First-principles data

tetragonal ordered Hf0.25Zr0.75O2 in I-42m / MACE-MPA-0 (machine-learned potential) / E_form: -3.54 eV per atom
monoclinic Sb2GaP2As in Cm / PBE+D3(BJ) (remark: doubtful: it includes the strain energy of another functional's geometry) / E_form: 0.13 eV per atom
LaH2F in P6/mmm / DFT (PBEsol) / E_form: -1.66 eV per atom
PrCo8As5 in Pmmn / DFT (PBE) / E_form: -0.35 eV per atom
tetragonal aluminum tantalate in P-4m2 / DFT (PBEsol) / E_form: -3.01 eV per atom
hexagonal sodium sulfide in P63/mmc / DFT (r2SCAN) / E_form: -1.19 eV per atom; vs experimental value: Na2S (Fm-3m): formation enthalpy = -373.2 kJ/mol (298 K)
tetragonal VGaMg2P4 in I-4 / optB88-vdW / E_form: -0.38 eV per atom
BiTaO4 in I41/amd / PW91 / E_form: -2.23 eV per atom
trigonal Sn6Cu2Ag3Co in P-3m1 / DFT (LDA) / E_form: -0.04 eV per atom
Mn3Al9P in P63/mmc / DFT (PBE) / E_form: -0.26 eV per atom
KSbCuO3 in Imm2 / DFT (PBEsol) / E_form: -0.92 eV per atom
orthorhombic Pd2GeIn in C222 / DFT (PBEsol) / E_form: -0.25 eV per atom
trigonal YSc2N3 in P-3m1 / PW91 / E_form: -2.09 eV per atom
trigonal AlGa5As6 in P3m1 / DFT (LDA) / E_form: -0.36 eV per atom
rhombohedral BiCsO2 in R-3m / DFT (PBEsol) (remark: doubtful: it includes the strain energy of another functional's geometry) / E_form: -1.24 eV per atom
tetragonal ordered PbTi0.5Zr0.5O3 in P4/mmm / SevenNet-0 (machine-learned potential) / E_form: -2.36 eV per atom
monoclinic CrNb3C2 in Cm / DFT (PBE) (remark: doubtful: it includes the strain energy of another functional's geometry) / E_form: -0.32 eV per atom
orthorhombic Ga2AgFe in Amm2 / MACE-MPA-0 (machine-learned potential) / E_form: 0.08 eV per atom
tetragonal NiRuSi3 in I4mm / DFT (PBE) / E_form: -0.25 eV per atom
tetragonal NiMnCo2Fe2 in P4/mmm / AM05 (remark: doubtful: it includes the strain energy of another functional's geometry) / E_form: 0.06 eV per atom
hexagonal PbMg3 in P63/mmc / DFT (PBEsol) / E_form: -0.07 eV per atom
trigonal NiTi2CN2 in P3m1 / DFT (PBE) / E_form: -0.77 eV per atom
tetragonal AlW4Zr2Ta in P4/mmm / DFT (r2SCAN) / E_form: 0.21 eV per atom
ordered Hf0.5Ti0.5SeTe, 2D sheet / DFT (PBE) / E_form: -0.99 eV per atom